DFT results

gas-phase reaction Al(dmap)Cl2 → AlHCl2 + CH3N(CH3)CH2C(CH3)O, dmap: 1-dimethylamino-2-propoxide by ωB97M-V//PBE0-D3(BJ) (remark: not checked against measurements) -> reaction enthalpy Δ_rH at T = 298 K 317.1 kJ mol⁻¹
gas-phase dissociative electron attachment e⁻ + GaHEt2 → GaEt2 + H⁻ by CCSD(T)//ωB97X-D3(BJ) (remark: not checked against measurements) -> 0 K thermochemical limit for the reaction 2.71 eV
the gas-phase dissociative electron attachment e⁻ + Mo(dmae) → Mo⁻ + dmae, dmae: 2-dimethylaminoethoxo by CCSD(T)//ωB97X-D3(BJ) (remark: not checked against measurements) -> 0 K thermochemical limit for the reaction 2.75 eV
YCl₃(C₂H₄) → YCl₂(C₂H₄) + Cl (gas phase) by PBE0-D3(BJ)//ωB97X-D3(BJ) (remark: not checked against measurements) -> bond cleavage energy at 0 K 4.63 eV
gas-phase elimination of an atomic hydrogen anion from SiHF⁻ to leave SiF by ωB97M-V//ωB97X-D3(BJ) (remark: not checked against measurements) -> dissociation energy (T = 0 K) 3.04 eV
H2S adsorbed on bare Re(0001), coverage 0.95 per nm², intact by rev-vdW-DF2 (remark: the same calculation in r2SCAN+rVV10 missed its lab check; at best metastable, as a reacted form is lower in r2SCAN+rVV10) -> adsorption energy (negative if bound) -1.08 eV
non-crystalline In–Ga–Zn oxide with [In]:[Ga]:[Zn] = 2:2:1, O atom (bonded to 1 In, 1 Ga and 2 Zn; 3.51 Å from the defect) at interstitial H (charge -1; as H on metal; nearest metals Ga at 1.6 Å, Ga at 2.4 Å, Zn at 2.5 Å, Zn at 3.0 Å and In at 3.5 Å) by DFT-r2SCAN (remark: not checked against measurements; a learned potential made the glass; usually not the lowest form at this charge; includes a lasting rearrangement of the glass; without the cell's charged background, about 0.2 eV higher per unit of positive charge; with the core hole its sign may differ) -> initial-state ΔBE(O 1s) vs. the O mean in the defect-free film 0.65 eV, initial-state chemical shift of the O 1s XPS binding energy from the same atom's defect-free value -0.18 eV
Si–O bond cleavage in Si(OH)₂F-OSi(OH)₃ (a cluster model of SiO₂) by H₃PO₄ in aqueous solution, 3 extra explicit H2O, [etchant] = 1 M, associative pathway by LC-ωPBE-D3(BJ)/SMD//B3LYP-D4 (remark: this method missed its lab check; the change with temperature is unreliable) -> common logarithm of the transition-state theory (TST) rate per bond per second in 1 molar etchant at 80 °C 2.6, common logarithm of the transition-state theory (TST) rate per bond per second in 1 molar etchant at 160 °C 2.2
gas-phase dissociative electron attachment e⁻ + WCp(CO)2 → W(CO)2⁻ + Cp by PBE0-D3(BJ)//ωB97X-D3(BJ) (remark: not checked against measurements; a ground state's spin is unsure) -> 0 K thermochemical limit for the reaction 3.23 eV
Σ27 (115)[1-10] symmetric tilt grain boundary in CsCl-type RuAl by DFT-r2SCAN -> shortest aluminum-aluminum distance 2.65 Å, nearest-neighbor Al-Ru distance (shortest) 2.37 Å, shortest ruthenium-ruthenium distance 2.50 Å
an isolated pair of neutral Sb and Pb atoms, lowest electronic state found, the interaction energy over the bare nuclei's repulsion by scalar-relativistic r2SCAN (remark: not checked against measurements) -> screening function at an interatomic distance of 0.9 Å 0.00862, screening function at an interatomic distance of 1 Å 0.00608, screening function at an interatomic distance of 1.1 Å 0.00427
α-cristobalite SiO2(101) with 4.9 single silanols per nm², etch step (*O)3SiF + HCl(g) + H2O(g) → (*O)2SiClF + *OH + H2O(g) (HCl breaking the Si-O back bond, with H2O as the proton's relay), 1.63 nm² cell by HSE06-D3(BJ)//r2SCAN+rVV10 (remark: not checked against measurements) -> combined adsorption energy E_ads of both molecules in the pre-reaction complex (negative if favourable) -0.86 eV, energy of reaction for infinitely separated reactants and products 0.82 eV, reaction energy from separated reactants to separated products at the most favorable site found 0.12 eV, energy of reaction from infinitely separated reactants to surface-bound products prior to desorption 0.27 eV
oxygen vacancy near the a-SiO₂/a-InGaZnO₄ interface, 3.1 Å into the amorphous InGaZnO4 from interface 2, total charge 0, reaction: the O vacancy + H2 → 2 H on its cations by DFT-HSE06 (remark: one path at one site in one model; an end point may not be fully relaxed; the path dips below its start; the reactants have a lower arrangement; not checked against measurements) -> IS energy referenced to the separated reactants, neutral site and gas-phase H₂ 1.27 eV
silicon (Si), F–Sb defect pair (Fᵢ–Sb_Si), charge 0, C3v symmetry, local vibrational mode: the only one, mainly a stretch of Si-F by DFT-r2SCAN -> isotopic shift Δν in the harmonic approximation (³⁰Si relative to ²⁸Si at a site 1.75 Å from the F of the defect) -3.9 cm^-1
thermal AB-cycle ALD of NiSi₂ (A = Ni(CH₂CHCH₂)₂, B = Si₂H₆) on Si-terminated NiSi₂(111), doses: 10 Pa for 2 s then 100 Pa for 10 s, with 5 s purges by a mean-field microkinetic model on optB88-vdW//rev-vdW-DF2 (worse than guessing on published processes) (remark: this model missed its lab check; growth from the precursor alone may be false; the model has no sink for the precursor's carbon, so any that stays limits growth; saturation is unsure, as dense layers rebuild the surface; self-limited growth, with solid C favoured; the amount may depend on the film's assumed reach) -> net Ni gain per ALD cycle at a substrate temperature of 200 °C 20 atoms/nm², net Si gain per ALD cycle at a substrate temperature of 200 °C 40 atoms/nm²
gas-phase dissociative electron attachment e⁻ + Ru(dmae) → Ru + dmae⁻, dmae: 2-dimethylaminoethoxo by PBE0-D3(BJ)//ωB97X-D3(BJ) (remark: not checked against measurements; a ground state's spin is unsure; an atom's spin-orbit lowering may be too small) -> 0 K thermochemical limit for the reaction 1.37 eV
4H-silicon carbide, Fe dopant on a C site, 4H, C k site, neutral charge state, off-site Fe (interstitial–vacancy-like), defect concentration 1×10²⁰ cm⁻³ by PBEsol (partly with r2SCAN force constants) + T-matrix and Boltzmann transport (remark: the same calculation in r2SCAN missed its lab check; from a small supercell, whose images affect the defect strongly) -> average phonon-defect relaxation rate 1/τ at 2 THz, force-constant change only 0.56 ns⁻¹, average phonon-defect relaxation rate 1/τ at 3 THz, force-constant change only 4.2 ns⁻¹, average phonon-defect relaxation rate 1/τ at 4 THz, force-constant change only 31 ns⁻¹, average phonon-defect relaxation rate 1/τ at 6 THz, force-constant change only 77 ns⁻¹, average phonon-defect relaxation rate 1/τ at 8 THz, force-constant change only 130 ns⁻¹, average phonon-defect relaxation rate 1/τ at 12 THz, force-constant change only 140 ns⁻¹
Al₂BaSi₂ [I4/mmm, No. 139], r²SCAN geometry by DFT-r2SCAN -> ⟨v_F⟩ 6.50 ×10⁵ m/s
otherwise H-passivated Ge(001)-(2×1) surface, gain peak (mostly the Ge-H stretch of GeH bonded to two Ge) in the infrared difference spectrum (after less before, reacting groups only, field normal to the surface, 20 cm-1 line width) of the step GeH3* → GeH* + H2(g) (at the two atoms of one dimer (Ge-GeH3 and Ge-H)), simulation cell of 2.6 nm² by r2SCAN+rVV10 (remark: the product may have lower forms) -> harmonic vibrational wavenumber ν̃ 1812 cm^-1
aqueous cleavage of the Si-O bond of Si(OSi(OH)3)2F-OSi(OH)3 (a cluster model of SiO2) by water, microsolvated by 3 additional waters, in pure water, associative channel, not the lowest located by LC-ωPBE-D3(BJ)/SMD//B3LYP-D4 (remark: this method missed its lab check) -> Δ‡G at 25 °C (greatest increase from the reactants or any preceding local minimum) 66.8 kJ mol⁻¹
polar orthorhombic (Pca21) HfO2 with Lu on 12.5% of the cation sites and compensating vacancies on 3.12% of the O sites, stress-free, one quasi-random Hf28Lu4O62 cell by DFT-PBEsol (remark: not checked against measurements) -> calculated electronic band gap (counting any defect levels) 3.8 eV
D019 WIr3 [P63/mmc], r2SCAN structure by LAK + Boltzmann transport with a constant relaxation time (remark: the same calculation in r2SCAN missed its lab check on Hall coefficients for a constant mean free path; a component's sign depends on the scattering that is assumed) -> ordinary Hall coefficient R_0 at 295 K in a weak field parallel to a (negative for electron-like carriers) -0.050 ×10⁻¹⁰ m³/C, initial slope dρ_H/dB of the ordinary Hall resistivity at 295 K for B ∥ c (negative if electron-like) 4.05 ×10⁻¹⁰ m³/C, directionally averaged low-field Hall coefficient R_0 at T = 295 K 1.32 ×10⁻¹⁰ m³/C
hydrogen interstitial (H_i) in low-density amorphous InGaZnO₄, density 5.24 g/cc, 168-atom model no. 1, E_F = E_CBM, chemical potential from ½H₂ by HSE06 (relaxed in HSE06) (remark: a learned potential made the glass; the activation energy is too high, to judge by measurements) -> formation plus migration energy for long-range diffusion, from the lowest-energy site, charge state +1 0.47 eV
gas-phase dissociative ionization e⁻ + AlCpH2 → AlCpH⁺ + H + 2 e⁻ by CCSD(T)//ωB97X-D3(BJ) (remark: not checked against measurements) -> 0 K thermochemical limit for the reaction 8.72 eV
amorphous In-Ga-Zn oxide (In:Ga:Zn = 3:1:2), O atom (bonded to 4 In at 2.13 to 2.45 Å), defect-free, quenched sample 1 by LAK on r2SCAN geometries (remark: such values missed their lab check; a learned potential made the glass) -> ¹⁷O QCC (C_Q) 2.93 MHz
Cu(111) (clean surface), reaction RuCp2 → C10H9Ru* + H* (by C-H scission; RuCp2 = bis(cyclopentadienyl)ruthenium) at a full inhibitor layer of butylphosphonic acid (bound by BuPO3H2 → PC4H10O3* + ½ H2; 5.4 per nm²), less one molecule per cell,, in-plane cell area 1.48 nm², pressure of the gas 10 Pa by transition-state theory on optB88-vdW//r2SCAN+rVV10 (remark: not checked against measurements; a higher saddle may lie on the way; an unconfirmed saddle; the inhibitors move aside, over an unknown barrier; the reference layer relaxed to a lower form; with estimated vibrations) -> Arrhenius activation energy of the reaction from the adsorbed state at 250 °C 3.87 eV, log10 of the first-order rate constant for reaction of the adsorbed species, in s⁻¹, at 250 °C -24.6, base-10 logarithm of the reverse rate coefficient in s⁻¹ at 250 °C 8.1, log10 of the reactive sticking probability at 250 °C -35.9
CH₂OH* → CH₂* + OH* on Ni-terminated δ-Ni₂Si(100) (lattice parameters b < a < c) by RPBE//rev-vdW-DF2 (remark: not checked against measurements) -> energy of reaction with all species adsorbed separately -0.67 eV
CaF2(111), reaction CaCl* + F* + SiCl4(g) → CaCl2* + SiFCl3(g) at a top Ca atom (originally bonded to 7 F), 1.52 nm² cell by rev-vdW-DF2//r2SCAN+rVV10 (remark: not checked against measurements) -> energy change on ligand uptake -0.51 eV
gas-phase reaction IrCp(CO)2 → IrCp(CO) + CO by a collision-limit estimate on ωB97M-V//PBE0-D3(BJ) with Lindemann falloff (remark: not checked against measurements; a ground state's spin is unsure; the products need a change of spin) -> upper bound on the rate constant as log10(k/s⁻¹), 300 °C, 100 Pa N₂ -6.1
the gas-phase reaction Mo(NtBu)2(NMe2)2 + H2O → Mo(NtBu)2(NMe2)(OH) + HNMe2 by PBE0-D3(BJ) (remark: not checked against measurements; the barrier from the reactants' complex may be much higher) -> one-step activation enthalpy at 298 K relative to the separated reactants 9.3 kJ mol⁻¹, Eyring activation entropy of one step at 298 K and 1 bar, with separated reactants as reference -172 J/(mol K)
oxygen transfer from adsorbed MoOI₄ to the Si-terminated (10-11) surface of hexagonal MoSi₂ to form adsorbed MoI₄ by RPBE//rev-vdW-DF2 (remark: this method puts whole depositions too far uphill; the surface itself rearranges) -> energy of reaction with all species adsorbed separately -0.64 eV
Ar–Ca pair (neutral atoms, isolated), lowest-lying state found, unrestricted orbitals by scalar-relativistic CCSD(T) (remark: unlike r2SCAN's) -> net number of unpaired spins at a separation of 0.2 Å 0.00, net number of unpaired spins at a separation of 0.25 Å 0.00